Li4LuSc3C2O4 (R-3m), window: 50 140; r2SCAN; total IR intensity per unit volume between 50 and 140 cm⁻¹ 0.00 km/mol per Å³; frequency of the highest optical mode at q = 0 neglecting LO–TO splitting 709 cm⁻¹
β-SnS; HSE06 with spin-orbit coupling; offset of the lowest direct bandgap above the fundamental bandgap (HSE06 hybrid functional with spin–orbit interaction) 0.36 eV; SOC-induced band gap narrowing (HSE06) 0.02 eV
Zn3Li (R32, #155); phonons alone in r²SCAN, at 300 K; electron MFP at room temperature from r²SCAN 14.0 nm
Ti2ScB6 (P6/mmm, #191); PBEsol; phonon-limited resistivity along the most conductive direction at room temperature 5.73 micro-ohm cm; ρ_max/ρ_min over crystal directions 1.29; electron-phonon resistivity at 77 K in the Ziman approximation 0.15 micro-ohm cm; temperature coefficient of resistivity (TCR) due to electron-phonon scattering at room temperature 0.553 % per K; Drude scattering time τ at room temperature 31.6 fs; DFT-PBEsol intraband plasma frequency 4.99 eV
Cu3TeSe2 (Imm2); PBEsol; mass density 6.62 g/cc; energy above the convex hull of competing phases 37 meV atom⁻¹; total DOS at the Fermi energy 0.50 per eV per atom
CrHfSbO6 (P-31c); r²SCAN+U; calculated hydrostatic band-gap deformation potential (∂Eg/∂ ln V) -1.37 eV; dE_g/dP 6.3 meV per GPa; calculated derivative of the smallest direct bandgap with respect to ln V -1.39 eV; relative gain in the moments on expanding the lattice by 1% in volume 0.16 %
ReV5Sr6O18 (P4/mmm, #123); r2SCAN; G 111 GPa; tensile modulus 278 GPa
Al3La4 (P6/mmm, #191); r²SCAN, for the best-conducting or the mean polarisation (remark: above a zero of ε1 at 1.07 eV that is too damped to count); energy of the first plasmon for the polarisation of highest conductivity or averaged over polarisations 11.65 eV
Be2N5H3B4F4 (R3, #146), start: r²SCAN; GW (G0W0@r²SCAN); calculated electronic band gap 6.95 eV
Zr2Nb3Co4CuSn5 (I-4m2), temperature: 300; r2SCAN; r2SCAN Boltzmann-transport lattice thermal conductivity κl along the best-conducting direction at room temperature 14.92 W/m-K; direction-averaged phonon thermal conductivity of the isotopically pure crystal at room temperature from the Boltzmann transport equation with r2SCAN 12.90 W/m-K; 4-phonon to total scattering rate ratio for heat-carrying modes (phonon BTE, r2SCAN, 300 K) 3.1 %; r2SCAN BTE mean free path Λ50 at 50% thermal conductivity accumulation at room temperature 46.2 nm; a-axis lattice thermal conductivity at room temperature (r2SCAN, phonon BTE) 14.92 W/m-K; lattice thermal conductivity along the b axis at room temperature (BTE, r2SCAN) 14.92 W/m-K
TiPd2O6 (C2/m, #12); HSE06; calculated electronic band gap 2.44 eV
Zn3Hg4Se2S5 (C2, #5); r2SCAN; G 21 GPa; tensile modulus 57 GPa
Tc2TiSi (Fm-3m, #225), spin-orbit: if heavy; linear response in r²SCAN; λ 0.69
InBaO (Pmma, #51); PBEsol; phonon-limited resistivity along the most conductive direction at room temperature 22.78 micro-ohm cm; ρ_max/ρ_min over crystal directions 92.60; electron-phonon resistivity at 77 K in the Ziman approximation 8.15 micro-ohm cm; temperature coefficient of resistivity (TCR) due to electron-phonon scattering at room temperature 0.345 % per K; Drude scattering time τ at room temperature 7.0 fs; DFT-PBEsol intraband plasma frequency 4.26 eV
Mo2NbTiN2 (P4mm, #99); r2SCAN; net magnetization 0.00 Bohr magnetons per atom
Ti18Sc17N36 (C2/m, #12); r²SCAN, from the optical spectrum; free-carrier plasma energy 3.93 eV